Simulation summary

At the PBEsol ΔSCF on r2SCAN+rVV10 geometries level, a Cl atom (in Cl3Ti; bonded to Ti, and to Zr of the surface; Cl-Ti 2.38 Å, Cl-surface Zr 2.76 Å) of the adsorbed product of the step O-H* + TiCl4 → O-TiCl3* + HCl on ($\bar{1}$11)-oriented monoclinic ZrO$_2$ after surface hydroxylation (4.5 × 10¹⁴ OH/cm² in bridging sites) (coverage 0.75 per nm²) (remark: not checked against measurements; the product may have lower forms) shows a chemical shift ΔE$_b$ of the chlorine 2p3/2 binding energy relative to chlorine bonded to titanium in TiCl$_4$ vapour of -2.65 eV. According to PBEsol ΔSCF on r2SCAN+rVV10 geometries, a Cl atom (bonded to Sn, and to Al of the surface) of intact adsorbed SnCl4 on pristine (0001) facet of α-phase Al$_2$O$_3$ (coverage 0.73 per nm²) (remark: not checked against measurements; partly dissociated, with a bond stretched by over 18%; at best metastable, as a reacted form is lower) has a chemical shift ΔE$_b$ of the chlorine 2p3/2 binding energy relative to chlorine bonded to tin in SnCl$_4$ vapour of -1.98 eV. At the PBEsol ΔSCF on r2SCAN+rVV10 geometries level, a Cl atom (in BCl2; bonded to B, and to Zn of the surface) of reacted BCl3 (split into BCl2 (on O and Zn) and Cl (on Zn)) on bare wurtzite ZnO(10$\bar{1}$0) surface (coverage 0.75 per nm²) (remark: not checked against measurements; other products may be lower) shows a chemical shift ΔE$_b$ of the chlorine 2p3/2 binding energy relative to chlorine bonded to boron in BCl$_3$ vapour of -0.98 eV. According to RPBE ΔSCF on r2SCAN+rVV10 geometries, a Cl atom (bonded to 3 Rh of the surface; one of 2 alike) of the adsorbed product of the step WCl4* → WCl3* + Cl* (earlier: WCl5 dissociates at its bond to Cl) on clean Rh(111) (coverage 1.01 per nm²) (remark: not checked against measurements; the product may have lower forms) has a ΔBE(Cl 2p3/2) vs. Cl bonded to H in HCl(g) (adsorbate-free surface work function Φ added) of -3.81 eV. At the PBEsol ΔSCF on r2SCAN+rVV10 geometries level, a Cl atom (bonded to Sn, and to Hf of the surface; Cl-Sn 2.57 Å, Cl-surface Hf 2.64 Å) of intact adsorbed SnCl4 on hydroxylated ($\bar{1}$11) face of monoclinic-phase HfO$_2$ bearing 2.3 terminal and 2.3 bridging OH groups per square nanometer (coverage 0.76 per nm²) (remark: not checked against measurements; a bond of the surface opens) shows a chemical shift ΔE$_b$ of the chlorine 2p3/2 binding energy relative to chlorine bonded to tin in SnCl$_4$ vapour of -2.23 eV. According to HSE06 ΔSCF on r2SCAN+rVV10 geometries, a Cl atom (bonded to Al) of intact adsorbed AlCl3 on F-covered AlN(0001) (3 F per 4 topmost Al) (coverage 1.00 per nm²) (remark: not checked against measurements; the slab has an unscreened polarization field; partly dissociated, with a bond stretched by over 18%; at best metastable, as a reacted form is lower; a bond of the surface opens) has a chemical shift ΔE$_b$ of the chlorine 2p3/2 binding energy relative to chlorine bonded to aluminum in AlCl$_3$ vapour of -1.18 eV. According to HSE06 ΔSCF on r2SCAN+rVV10 geometries, a Cl atom (bonded to In of the surface) of the adsorbed product of the step TiCl4 → TiCl3* + Cl* on pristine InAs (110) facet (coverage 0.64 per nm²) (remark: not checked against measurements; the product may have lower forms) has a chemical shift ΔE$_b$ of the chlorine 2p3/2 binding energy relative to chlorine bonded to titanium in TiCl$_4$ vapour of -3.75 eV. At the r2SCAN ΔSCF on r2SCAN+rVV10 geometries level, a Cl atom (bonded to B, and to Si of the surface; one of 2 alike) of intact adsorbed BCl3 on clean (10$\bar{1}$0) surface of β-Si$_3$N$_4$ (coverage 0.76 per nm²) (remark: not checked against measurements; at best metastable, as a reacted form is lower; a bond of the surface opens) shows a chemical shift ΔE$_b$ of the chlorine 2p3/2 binding energy relative to chlorine bonded to boron in BCl$_3$ vapour of 0.18 eV, a Cl 2p3/2 BE shift, initial-state part (reference: Cl bonded to B in gas-phase BCl$_3$) of 1.91 eV and a final-state component ΔE$_{final}$ of the Cl 2p3/2 shift from Cl bonded to B in BCl$_3$ gas of -1.73 eV.